Calculated properties

1. HfZrBiP (hafnium zirconium bismuth phosphide) (P6$_3$mc, No. 186): r2SCAN average Bader volume of Hf 14.8 Å³, average Bader volume of Zr 15.1 Å³, average Bader volume of Bi 32.7 Å³, average Bader volume of P 23.9 Å³
2. ZnO (P42/mnm): r2SCAN bulk modulus 138 GPa [lab value: ZnO (hexagonal, P63mc): bulk modulus 143.5 GPa (single crystal, 293 K, Reuss value from single-crystal elastic constants)]
3. intermetallic MnPd$_8$Bi$_2$ (Immm, No. 71): r2SCAN largest magnetic moment from the spin density integrated over an atomic sphere 4.26 Bohr magnetons
4. intermetallic Ti$_3$Co$_2$Zn (P4/mmm, No. 123): r2SCAN with spin–orbit coupling Co orbital moment for magnetization along the c axis 0.040 Bohr magnetons, local orbital moment on Co for spin quantisation along the a axis 0.040 Bohr magnetons
5. Cu$_3$Mn$_4$ThO$_{12}$ (copper manganese thorium oxide) (Im$\bar{3}$, No. 204): r2SCAN+U Th 5f orbital occupancy per atom 0.6, occupied Th 5f band center relative to the Fermi level -3.60 eV, O 2p orbital occupancy per atom 5.0, occupied O 2p band center relative to the Fermi level -4.20 eV
6. intermetallic Nb$_5$Mo$_4$Cr (P4/mmm, No. 123): r2SCAN atomic volume 16.3 Å^3/atom
7. intermetallic Ti$_2$WSn (P4/mmm, No. 123): r2SCAN Sn 5p orbital occupancy per atom 3.1, occupied Sn 5p band center relative to the Fermi level -3.61 eV
8. C$_{28}$H$_{34}$ (P$\bar{1}$, No. 2): r2SCAN+rVV10 C 2p orbital occupancy per atom 3.1, band center ε_2p − E$_{VBM}$ of occupied C states -4.97 eV, H 1s orbital occupancy per atom 0.7, band center ε_1s − E$_{VBM}$ of occupied H states -5.12 eV
9. Cu2AuGa (P4/mmm): r2SCAN Ga 4p orbital occupancy per atom 2.7, occupied Ga 4p band center relative to the Fermi level -4.24 eV
10. Fr3RbHg2F9 (P-3m1): r2SCAN NN Hg–F separation 2.19 Å, NN Rb–F separation 2.63 Å, NN Fr–F separation 3.24 Å
11. intermetallic SmCuAl (P$\bar{6}$2m, No. 189): r2SCAN principal EFG component V$_{zz}$ at the Al site 0.68 ×10²¹ V/m², asymmetry parameter η of the Al EFG tensor 0.20, size of the Al NMR quadrupolar coupling C$_Q$ 2.42 MHz, highest Al NQR frequency 0.720 MHz
12. CaCuP2O7 (P21/c): r2SCAN elastic constant C$_{44}$ 41.9 GPa, elastic constant C$_{55}$ 44.8 GPa, elastic constant C$_{66}$ 42.2 GPa, elastic constant C$_{15}$ -13.6 GPa, elastic constant C$_{25}$ -12.8 GPa, elastic constant C$_{35}$ -13.7 GPa
13. HfTaCu$_2$Ge$_4$ (hafnium tantalum copper germanide) (P4mm, No. 99): r2SCAN interband ε$_2$ averaged over 800–2500 nm 32
14. CsIn2Bi2 (I4/mmm): r2SCAN+rVV10 interband ε$_2$ at 0.5 eV 3.5, interband ε$_2$ at 0.75 eV 3.1, interband ε$_2$ at 1 eV 3.9, interband ε$_2$ at 1.25 eV 4.2, interband ε$_2$ at 1.5 eV 5.6, interband ε$_2$ at 2 eV 16
15. CsPuO4 (P21/c): r2SCAN+U average Bader volume of Cs 33.8 Å³, average Bader volume of Pu 13.7 Å³, average Bader volume of O 15.8 Å³
16. intermetallic Ca$_2$AgIn (Fm$\bar{3}$m, No. 225): r2SCAN atomic volume 26.8 Å^3/atom